Simulation summary

O-deficient site (V_O) with added H close to the a-La₂O₃/a-SiO₂ interface, 1.6 Å into the amorphous SiO2 from interface 1
functional: r2SCAN
remark: one site in one model; the passivant doesn't stay bonded at the defect; the defect moves or rebonds away from this site; its depth differs with its charge; this method missed its lab check
O–H separation at charge state +3: 0.983 Å
ωe of the O-H stretch, charge state +3: 3362 cm⁻¹
O-H stretch wavenumber with anharmonic correction, charge +3: 3084 cm⁻¹
O-D stretch frequency in the harmonic approximation, charge state +3: 2448 cm⁻¹
O-D stretch frequency including anharmonicity, defect charge +3: 2301 cm⁻¹

SiO2 on Si0.75Ge0.25(110) strained to Si, Si dangling bond (backed by three Si, a centre of the Pb family) with added OH near the interface, 1.0 Å into the Si0.75Ge0.25 from interface 1
functional: r2SCAN
remark: one site in one model; its depth differs with its charge; this method missed its lab check
O–H separation at charge state 0: 0.966 Å
ωe of the O-H stretch, charge state 0: 3729 cm⁻¹
O-H stretch wavenumber with anharmonic correction, charge 0: 3536 cm⁻¹
O-D stretch frequency in the harmonic approximation, charge state 0: 2715 cm⁻¹
O-D stretch frequency including anharmonicity, defect charge 0: 2612 cm⁻¹

an O vacancy with added H and F near the interface of amorphous HfO2 on amorphous SiO2, 1.2 Å into the amorphous HfO2 from interface 1
functional: r2SCAN
remark: one site in one model; this method missed its lab check
O–H separation at charge state +2: 1.012 Å
ωe of the O-H stretch, charge state +2: 2818 cm⁻¹
O-H stretch wavenumber with anharmonic correction, charge +2: 2315 cm⁻¹
O-D stretch frequency in the harmonic approximation, charge state +2: 2052 cm⁻¹
O-D stretch frequency including anharmonicity, defect charge +2: 1798 cm⁻¹

defect complex V_O + 2 H near the heterointerface of an amorphous SiO₂ film on amorphous InGaZnO₄, 5.6 Å into the amorphous SiO2 from interface 2
functional: r2SCAN
remark: one site in one model; the passivant doesn't stay bonded at the defect; its depth differs with its charge; this method missed its lab check
O–H separation at charge state +4: 0.967 Å
ωe of the O-H stretch, charge state +4: 3746 cm⁻¹
O-H stretch wavenumber with anharmonic correction, charge +4: 3578 cm⁻¹
O-D stretch frequency in the harmonic approximation, charge state +4: 2727 cm⁻¹
O-D stretch frequency including anharmonicity, defect charge +4: 2637 cm⁻¹

N_O + H near the interface of amorphous HfO₂ on amorphous In₃GaZn₂O₈, 0.5 Å into the amorphous In3GaZn2O8 from interface 1
functional: r2SCAN
remark: one site in one model; the passivant doesn't stay bonded at the defect; this method missed its lab check
O–H separation at charge state +6: 0.968 Å
ωe of the O-H stretch, charge state +6: 3714 cm⁻¹
O-H stretch wavenumber with anharmonic correction, charge +6: 3536 cm⁻¹
O-D stretch frequency in the harmonic approximation, charge state +6: 2704 cm⁻¹
O-D stretch frequency including anharmonicity, defect charge +6: 2609 cm⁻¹

O dangling bond (backed by one Si) with added H near the interface of amorphous SiO2 on monolayer MoS2, 0.5 Å into the amorphous SiO2 from interface 1
functional: r2SCAN+rVV10
remark: one site in one model; this method missed its lab check
O–H separation at charge state 0: 0.963 Å
ωe of the O-H stretch, charge state 0: 3792 cm⁻¹
O-H stretch wavenumber with anharmonic correction, charge 0: 3616 cm⁻¹
O-D stretch frequency in the harmonic approximation, charge state 0: 2761 cm⁻¹
O-D stretch frequency including anharmonicity, defect charge 0: 2667 cm⁻¹

N_O + H near the interface of amorphous Al₂O₃ on amorphous InGaZn₄O₇, 0.3 Å into the amorphous Al2O3 from interface 1
functional: r2SCAN
remark: one site in one model; this method missed its lab check
O–H separation at charge state 0: 0.975 Å
ωe of the O-H stretch, charge state 0: 3528 cm⁻¹
O-H stretch wavenumber with anharmonic correction, charge 0: 3287 cm⁻¹
O-D stretch frequency in the harmonic approximation, charge state 0: 2568 cm⁻¹
O-D stretch frequency including anharmonicity, defect charge 0: 2441 cm⁻¹